Simulation summary

Measurements on Nb (Im-3m) find a bulk modulus of 170 GPa (bcc).
Q: What does ADP (force field) give for Nb [Im-3m]?
A: The bulk modulus is 153 GPa.

Q: What does DFT (r2SCAN) give for Al$_{9}$Co$_{2}$Sr [P6/mmm]?
A: The volume is 17.3 Å³/atom.

Q: What does hybrid DFT (HSE06) give for PbSnAlKO$_{6}$ [R3]?
A: The theoretical smallest direct gap is 1.812 eV.

Task: estimate the PBEsol+DMFT result for Ti2InN [P63/mmc] (-2.4% uniaxial strain along [1-100]).
Answer: largest lasting moment of a d shell in the paramagnet 0.112 μB, largest instantaneous moment of a d shell 1.562 μB and mass enhancement of the quasiparticles 1.200

Task: estimate the DFT-LDA result for Fe$_{2}$BaSe$_{4}$ [I4/m] (+1.5% isotropic strain within the (001) plane) (remark: not the ground state; doubtful).
Answer: volume 21.7 Å³/atom

Q: What does DFT-LDA give for GeBr4 [I-42m] (at 4.5 GPa)?
A: The theoretical smallest direct gap is 2.419 eV.

Q: What does LAK give for CuBaPTe$_{4}$ [I$\bar{4}$] (remark: doubtful: it includes the strain energy of another functional's geometry)?
A: The formation energy is -0.48 eV/atom.

Task: estimate the hybrid DFT (HSE06) result for SnAgGe$_{2}$Te$_{4}$ [P2/m].
Answer: density of states within about 0.2 eV of the Fermi level 0.340 states/eV per atom

Task: estimate the DFT (r2SCAN) result for Re$_{2}$U [P6$_{3}$/mmc] (under uniaxial strain of +2% in the [0001] direction).
Answer: mean transverse strain -0.748 %

Q: What does MACE-MPA-0 (machine-learned potential) give for Al5P2Sb3 [Imm2]?
A: The volume is 25.7 Å³/atom.

Task: estimate the hybrid DFT (HSE06) result for SnZn$_{3}$Co$_{4}$ [I4/mmm].
Answer: formation energy 0.28 eV/atom

Task: estimate the DFT (r2SCAN) result for rock-salt KBr [Fm-3m] (-3% uniaxial strain along [111]).
Answer: energy relative to the unstrained cell 1.566 meV/atom and uniaxial stress, positive in tension -0.401 GPa

Q: What does DFT (r2SCAN) give for LiNiLa$_{2}$Si$_{4}$ [Amm2]?
A: The density is 5.046 g/cm³, the mean distance to the nearest neighbour is 2.567 Å, the lattice constant a is 4.090 Å, the lattice constant b is 4.242 Å, the lattice constant c is 17.29 Å and the mean distance from the Si site to its first shell of neighbours is 2.430 Å.

Q: What does DFT (PBEsol) give for In4AlPSb4 [R3m]?
A: The elastic constant C33 is 90.87 GPa, the elastic constant C44 is 19.92 GPa, the Poisson's ratio (Hill average) is 0.301, the Vickers hardness (empirical estimate) is 3.271 GPa, the longitudinal speed of sound in a polycrystal is 3.798 km/s and the transverse speed of sound in a polycrystal is 2.025 km/s.

Experiment gives GaN (hexagonal, P63mc) a band gap of 3.44 eV (298 K) and a hole mass of 0.8 m_e (300 K).
Task: estimate the hybrid DFT (HSE06) result for GaN (gallium(III) nitride) [P4$_{2}$/mnm].
Answer: theoretical smallest direct gap 3.232 eV and hole mass (harmonic mean over directions) 0.871 m_e

Task: estimate the r²SCAN+D3(BJ) result for C$_{10}$H$_{22}$Cl$_{4}$Se$_{2}$Sn [C2/c] (at 1 GPa) (remark: doubtful).
Answer: electron effective mass 4.21 m_e

Task: estimate the optPBE-vdW result for FeRe$_{3}$ [P6$_{3}$/mmc].
Answer: density of states within about 0.2 eV of the Fermi level 1.022 states/eV per atom and spin polarisation near the Fermi level -0.29 %

Q: What does MACE-MPA-0 (machine-learned potential) give for Gd$_{2}$BaSe$_{3}$ [C2/m] (+0.8% isotropic strain within the (100) plane)?
A: The energy relative to the unstrained cell is 1.044 meV/atom and the mean in-plane stress, positive in tension is 0.737 GPa.

Task: estimate the WC result for Ni2PdAl [P4/mmm] (on the lattice of PdPt2Al).
Answer: density of states within about 0.2 eV of the Fermi level 1.008 states/eV per atom, mean Fermi velocity 2.295 10⁵ m/s, spin polarisation near the Fermi level -58.07 % and largest spin moment on one atom 0.330 μB

Q: What does DFT (r2SCAN) give for SnFeLaBaO$_{6}$ [Pc] (same cell size and shape as SrLaFeSnO$_{6}$)?
A: The magnetic moment is 0.50 μB/atom.

Task: estimate the DD-RSH-CAM result for SnZnBr$_{6}$ [R$\bar{3}$].
Answer: theoretical smallest direct gap 2.187 eV

Task: estimate the DFT (r2SCAN) result for Cr$_{2}$ScB$_{6}$ [P6/mmm].
Answer: formation energy -0.54 eV/atom

Q: What does SCAN give for CrCoF$_{6}$ [R$\bar{3}$] (remark: doubtful: it includes the strain energy of another functional's geometry)?
A: The formation energy is -2.66 eV/atom.

Q: What does optPBE-vdW give for Mn$_{4}$KAs$_{3}$ [P4/mmm] (remark: doubtful: it relaxed to a cell whose proportions differ from the given one's by over 8%)?
A: The magnetic moment is 1.18 μB/atom.